Simulation summary

Task: estimate the transition-state theory on RPBE//r2SCAN+rVV10 result for the reaction O-Ti(C5H5)(NMe2)2* + O3 → O-Ti(NMe2)2(C5H5O3)* (oxidant's insertion; following O-H* + TiCp(NMe2)3 → O-Ti(C5H5)(NMe2)2* + HNMe2; the grafted Ti is bonded to one O of the surface) on SiO2(101) surface (α-cristobalite) bearing 4.9 OH/nm² as single silanols (1.63 nm² cell) (remark: not checked against measurements; a higher saddle may lie on the way; an electron probably moves on adsorption; one determinant describes ozone poorly; the surface has already gained unpaired spins).
Answer: lg(k/s⁻¹), adsorbed state → TS, at 100 °C -0.2, lg(k/s⁻¹), adsorbed state → TS, at 200 °C 2.3, lg(k/s⁻¹), adsorbed state → TS, at 300 °C 4.0 and lg(k/s⁻¹), adsorbed state → TS, at 400 °C 5.2

Q: What does transition-state theory on HSE06-D3(BJ)//r2SCAN+rVV10 give for the reaction O-BCl2* + H2O → O-BCl(OH)* + HCl (co-reactant's ligand exchange; following O-H* + BCl3 → O-BCl2* + HCl; the grafted B is bonded to one O of the surface) on α-Al2O3(0001) bearing 15.3 bridging OH per nm² (hydroxylated) (1.37 nm² cell) (remark: r2SCAN+rVV10 missed its lab check on barriers; a lower path may exist)?
A: The log10(k_f/s⁻¹) at 300 °C starting from the adsorbed pre-reaction complex is 7.5 and the log10(k_f/s⁻¹) at 400 °C starting from the adsorbed pre-reaction complex is 8.1.

Task: estimate the transition-state theory on r2SCAN+rVV10 result for the reaction Ge-H* + TiCl4 → Ge-Cl* + TiHCl3 (ligand's swap with surface hydrogen) on Ge(100)-(2×1), with one H on each dimer atom (1.28 nm² cell) (remark: not checked against measurements; the products lie above the transition state).
Answer: lg(k/s⁻¹), adsorbed state → TS, at 300 °C 2.4 and lg(k/s⁻¹), adsorbed state → TS, at 400 °C 3.9

Q: What does transition-state theory on RPBE//r2SCAN+rVV10 give for the etch step (*N)2SiF2 + HCl(g) + NH3(g) → (*N)SiClF2 + *NH + NH3(g) (HCl breaking the Si-N back bond, with NH3 as the proton's relay; once the site has reacted with 1 HF; the site also has a dative bond to *NH2) on β-phase Si3N4 (0001) surface functionalized with NH2 at 6.0 groups/nm² and NH at 6.0 groups/nm² (1.50 nm² cell) (remark: r2SCAN+rVV10 missed its lab check on barriers; a higher saddle may lie on the way; other bonds change too; the saddle covers only a later part of the step)?
A: The log₁₀[k(25 °C)/s⁻¹] for reaction from the adsorbed complex is -45.7, the log₁₀[k(250 °C)/s⁻¹] for reaction from the adsorbed complex is -21.3 and the log₁₀[k(600 °C)/s⁻¹] for reaction from the adsorbed complex is -8.4.